DFT results

Compound; System; Functional; Remark; ¹¹⁹Sn isotropic hyperfine parameter [MHz]; ¹¹⁹Sn dipolar hyperfine coupling T (A∥ = a_iso + 2T) [MHz]
tetragonal rutile tin dioxide; substitutional Zn on the Sn site (Zn(Sn)), charge +2, spin 2, about C2v symmetry, nucleus: Sn with 6 O at 2.04 to 2.07 Å, 4.71 Å from the atom with the most spin, mean of 2 alike; r2SCAN on HSE06 geometries; "a lower, rearranged state exists; the isotropic part lacks core polarization"; 15.1; 0.11